Calculated properties

- ZrC (Fm-3m, No. 225), O in an interstitial position, O kicks out one C and occupies its site, O2 partial pressure of 1 bar, neglecting compound formation: r2SCAN+rVV10 on rescaled r2SCAN geometries (remark: not checked against measurements; beyond the dilute limit, so only a formal value) log₁₀ solubility of O (O/host atomic ratio) at 100 °C 15.1, log₁₀ solubility of O (O/host atomic ratio) at 400 °C 6.9, log₁₀ solubility of O (O/host atomic ratio) at 800 °C 3.2
- WN (Pm-3m, No. 221), O in an interstitial position, O kicks out one N and occupies its site, O2 partial pressure of 1 bar, neglecting compound formation: PBEsol on rescaled r2SCAN geometries (remark: not checked against measurements; the lowest interstitial has a host atom off its site, which may take a high barrier to reach; in the undisturbed crystal it would dissolve less, bind to vacancies much more strongly and perhaps move faster; beyond the dilute limit, so only a formal value) log₁₀ solubility of O (O/host atomic ratio) at 100 °C 21.3, log₁₀ solubility of O (O/host atomic ratio) at 400 °C 9.8, log₁₀ solubility of O (O/host atomic ratio) at 800 °C 4.6
- Ti2CN (I41/amd, No. 141), O in an interstitial position, O kicks out one N and occupies its site, O2 partial pressure of 1 bar, neglecting compound formation: RPBE on rescaled r2SCAN geometries (remark: not checked against measurements; the lowest interstitial has a host atom off its site, which may take a high barrier to reach; in the undisturbed crystal it would dissolve less, bind to vacancies much more strongly and perhaps move faster) log₁₀ solubility of O (O/host atomic ratio) at 100 °C -16.2, log₁₀ solubility of O (O/host atomic ratio) at 400 °C -10.9, log₁₀ solubility of O (O/host atomic ratio) at 800 °C -8.3